Computed values

## IrB [Cmcm], (100) surface
the study of adsorption in HSE06 (starting from r2SCAN's structures) results
adsorption energy of H by HSE06: -0.41 eV
adsorption energy of S by HSE06: -0.31 eV
adsorption energy of H less that of S by HSE06: -0.10 eV

## SrAl2C2 [P-3m1], (01-11) surface, slab: large
the study of adsorption in HSE06 (starting from r2SCAN's structures) results
remark: at this coverage
adsorption energy of H by HSE06: 0.02 eV

## ClNbO9TiV2(001) surface [P4/n], slab: large
the study of adsorption in HSE06 (starting from r2SCAN's structures) results
adsorption energy of H by HSE06: -0.52 eV

## C2NiSc(110) surface [P4/nmm]
the study of adsorption in HSE06 (starting from r2SCAN's structures) results
adsorption energy of H by HSE06: -0.76 eV
adsorption energy of CO by HSE06: -1.76 eV
adsorption energy of H less that of CO by HSE06: 1.00 eV